{"formula": "one added water molecule (whole or as two hydroxyls) in amorphous In-Ga oxide (In:Ga = 2:1)", "case": "at a site beside a void where it rests at charge 0 as two hydroxyls, with O bonded to Ga at 2.00 Å, In at 2.18 Å, In at 2.24 Å, and O bonded to In at 2.27 Å, In at 2.27 Å, In at 2.39 Å", "xc": "DD-PBE0", "remark": "a learned potential made the glass; not checked against measurements, and a related check on crystals missed; one site in one model", "energy as two hydroxyls less that as the whole molecule [eV]": -1.09}
{"formula": "SiH2Me2 adsorbed on hydroxylated α-Al2O3(0001), with 15.3 bridging OH per nm²", "case": "molecular adsorption, coverage 0.73 nm⁻²", "xc": "HSE06-D3//r2SCAN+rVV10", "remark": "not checked against measurements", "adsorption energy (negative if bound) [eV]": -0.50}
{"formula": "amorphous SiO2 surface bearing 4.1 OH per square nanometer", "case": "etch step (*O)2Si(OH)2 + H2O(g) → (*O)Si(OH)3 + *OH (H2O breaking the Si-O back bond; once the site has reacted with 1 H2O), Si site with initial Si-O bond lengths of 1.62, 1.63, 1.63 and 1.64 Å, cleavage of the 1.63 Å bond, 1.45 nm² surface cell", "xc": "HSE06-D3(BJ)//r2SCAN+rVV10 with a ωB97M-V cluster correction", "remark": "not checked against measurements; one patch of a glass that a learned potential made; one site of one small amorphous model; the surface is metastable, as it has a lower form", "adsorption energy before reaction (negative if bound) [eV]": -0.72, "reaction energy (from the separated reactants to the product) [eV]": -0.41}
{"formula": "O in place of one Si atom in the top plane of the Si-terminated tetragonal MoSi2(112) surface", "case": "O relaxes off the site", "xc": "r2SCAN+rVV10 on rescaled rev-vdW-DF2 geometries", "remark": "the same calculation in rev-vdW-DF2 missed its lab check on pure metals", "substitution energy (O taken from gaseous H2O minus H2, Si returned to solid Si) [eV]": 0.10, "segregation energy (from the like site 4.4 Å deep, negative if this site is favored) [eV]": -3.51}
{"formula": "amorphous oxide with a metal composition of In:Ga:Zn = 2:1:1", "case": "O atom (bonded to 1 In, 1 Ga and 2 Zn; 3.45 Å from the defect) at an O vacancy holding one H (charge +1; as H on metal; the missing O was bonded to 3 In and 1 Zn; nearest metals In at 1.9 Å, In at 2.5 Å, Zn at 2.6 Å, In at 2.7 Å and In at 3.3 Å)", "xc": "r2SCAN meta-GGA", "remark": "such values missed their lab check; a learned potential made the glass; includes a lasting rearrangement of the glass", "quadrupole coupling C_Q of ¹⁷O [MHz]": 3.72, "field-gradient asymmetry η": 0.72}
{"formula": "reaction tmm* → CH2C(CH)CH2* + H* on Ru(0001)", "case": "tmm: trimethylenemethane", "xc": "r2SCAN+rVV10//rev-vdW-DF2", "remark": "not checked against measurements", "reaction energy (each species adsorbed separately) [eV]": 0.14}
{"formula": "In0.5Al0.5As grown pseudomorphically on In0.5Ga0.5As(001)", "case": "As atom (bonded to 1 Al at 2.48 Å, 1 Ga at 2.49 Å and 2 In at 2.62 Å; 0.7 Å into the In0.5Ga0.5As from the interface) in a stack", "xc": "HSE06 ΔSCF", "remark": "atoms' shifts narrowly missed their lab check; one small model of the interface; the alloy is an ordered stand-in", "core-level As 3d binding-energy shift (relative to the mean line inside the In0.5Ga0.5As) [eV]": -0.03}
{"formula": "bare rutile SnO2(110)", "case": "reaction Sn* + WF6(g) → [1 W in Sn's place, with 2 F adsorbed]* + SnF4(g) at a top Sn atom (originally bonded to 5 O), 1.29 nm² cell", "xc": "RPBE//r2SCAN+rVV10", "remark": "not checked against measurements; sensitive to the slab's thickness", "reaction energy of the conversion [eV]": 1.42}
{"formula": "model Ru native oxide: disordered RuO2 overlayer on Ru(0001), 3.8 OH per nm²", "case": "tetrakis(dimethylamido)hafnium adsorbed on a full inhibitor layer of acetic acid (bound by AcOH + OH* → C2H3O2* + H2O; 3.8 per nm²), supercell area of 1.57 nm²", "xc": "transition-state theory on optB88-vdW//r2SCAN+rVV10", "remark": "not checked against measurements; its electronic state is in doubt; one patch of a glass that a learned potential made; with estimated vibrations", "Arrhenius activation energy of molecular desorption (250 °C) [eV]": 1.35, "log10 of the rate constant of molecular desorption in s⁻¹ (150 °C)": 6.2, "log10 of the rate constant of molecular desorption in s⁻¹ (250 °C)": 9.2, "log10 of the rate constant of molecular desorption in s⁻¹ (350 °C)": 11.3}
{"formula": "Ni8Bi8SI", "sg": "P4", "case": "r2SCAN structure", "xc": "LAK + Boltzmann transport with a constant mean free path", "remark": "the same calculation in r2SCAN missed its lab check; so anisotropic that a polycrystal's value can lie far from the mean", "apparent carrier density from the size of the mean Hall coefficient at 295 K [×10²² cm⁻³]": 1.29, "Hall mobility at 295 K per nm of mean free path [cm²/(V s)]": 1.69}
{"formula": "diamond cubic Si", "sg": "No. 227", "case": "Mo on a lattice site, charge -1, spin 1/2, about D2d symmetry, nucleus: Si with 4 Si at 2.35 to 2.36 Å, 7.71 Å from the atom with the most spin, mean of 4 alike", "xc": "r2SCAN on HSE06 geometries", "net spin on the atom (in its Voronoi cell) [electrons]": 0.001}
{"formula": "lone Rh ad-atom directly on GaN(10-10), with no layer in between", "xc": "transition-state theory on PBEsol with r2SCAN+rVV10's prefactor", "remark": "the same calculation in r2SCAN+rVV10 missed its lab check on barriers", "rate per path of hopping in the second easiest direction (25 °C) [s⁻¹]": 3.6e-08, "rate per path of hopping in the second easiest direction (100 °C) [s⁻¹]": 0.00034, "rate per path of hopping in the second easiest direction (250 °C) [s⁻¹]": 12, "rate per path of hopping in the second easiest direction (400 °C) [s⁻¹]": 3900}
{"formula": "tetragonal LaSi2", "sg": "No. 141", "case": "Si-rich by 0.2 at.%", "xc": "PBEsol + dilute-defect thermodynamics", "remark": "the same calculation in r2SCAN missed its lab check on diffusion in compounds; a lower path may exist", "effective activation energy at 300 °C of diffusion by the La vacancy, formation plus migration (in the basal plane) [eV]": 3.56, "effective activation energy at 300 °C of diffusion by the divacancy, formation plus migration (in the basal plane) [eV]": 3.49, "effective activation energy at 300 °C of diffusion by the La interstitial, formation plus migration (in the basal plane) [eV]": 8.64, "effective activation energy at 300 °C of diffusion by the Si interstitial, formation plus migration (in the basal plane) [eV]": 2.53}
{"formula": "bare Ir(111)", "case": "intact adsorbed benzene, coverage 0.98 per nm²", "xc": "r2SCAN on r2SCAN+rVV10 geometries", "work function with the adsorbate [eV]": 4.37}
{"formula": "zincblende GaP", "sg": "No. 216", "case": "Sb dopant on a Ga site", "xc": "r2SCAN with HSE06 band edges", "remark": "such peaks were too low in GaN", "emission peak if radiative (electron capture at charge +2) [eV]": 1.03}
{"formula": "pseudomorphic Zn film on Au(110)", "xc": "DFT (PBEsol)", "remark": "the same calculation in r2SCAN+rVV10 missed its lab check on wetting; includes a change of the substrate itself; a form with a torn or sheared substrate is lower", "energy per atom to add monolayer 1 from the unstrained bulk metal (negative if it wets) [eV]": -0.55, "change in surface energy from the first monolayer, against the bulk metal [J/m²]": -0.74, "binding energy per atom of the first monolayer against free atoms (positive if bound) [eV]": 2.13, "energy per atom to bury the first monolayer under the substrate's top layer [eV]": 0.03}